- ordered Hf0.5Zr0.5O2 in No. 7, gallium-for-hafnium substitution, total magnetic moment 1 μB for q = 0 and 0 μB for q = -1: DD-r²SCAN (remark: the same atoms are lower as another defect; from an extrapolated curve; such values missed their lab check) structural relaxation energy of the q = 0 state from the atomic positions of the q = -1 state 1.32 eV, Huang–Rhys factor on the q = 0 potential energy surface, starting from the q = -1 structure 39
- gas-phase protolysis Cu(iPr-amd) + N2H4 → Cu(NH2NH) + HiPr-amd, HiPr-amd: N,N'-diisopropylacetamidine, iPr-amd: N,N'-diisopropylacetamidinate: transition-state theory with Eckart tunneling on r²SCAN-D4//ωB97X-D3(BJ) (remark: the same calculation in ωB97M-V missed its lab check on rates; in ωB97M-V at 300 °C it's limited by the products' separation, so only an upper bound; overstated, as the saddle lies below the reactants; the pair may be trapped as a complex) log10 rate constant (cm3 molecule-1 s-1, 100 °C, high-P limit) -16.3, log10 rate constant (cm3 molecule-1 s-1, 200 °C, high-P limit) -14.5, log10 rate constant (cm3 molecule-1 s-1, 300 °C, high-P limit) -13.4, log10 rate constant (cm3 molecule-1 s-1, 400 °C, high-P limit) -12.5